DFT results

## K4CaZnO4 (space group I222)
hybrid DFT (HSE06) results
cell volume per atom: 18 Å³ per atom